Calculated properties

According to BEEF-vdW, on RPBE's structures, a (11-1) slab of La$_2$Ir$_2$Si (C2/c) (slab: large) has a C adsorption energy (BEEF-vdW) of 1.88 eV, an O adsorption energy (BEEF-vdW) of -2.56 eV and a carbon adsorption energy minus oxygen adsorption energy with the BEEF-vdW functional of 4.438 eV. According to BEEF-vdW, on RPBE's structures, a (201) slab of MgPd$_6$Sb (P4/mmm) has a C adsorption energy (BEEF-vdW) of 2.62 eV, a CH$_3$ adsorption energy (BEEF-vdW) of 0.81 eV and a ΔΔE_ads(C − CH$_3$) from DFT with BEEF-vdW of 1.81 eV. At the BEEF-vdW, on RPBE's structures level, a (110) slab of HfZr$_2$Ni$_4$Sb$_4$ (I-42m) (slab: large) shows a C adsorption energy (BEEF-vdW) of 2.04 eV. According to BEEF-vdW, on RPBE's structures, a (001) slab of SmZn$_2$Ga$_2$ (I4/mmm) has a C adsorption energy (BEEF-vdW) of 2.66 eV.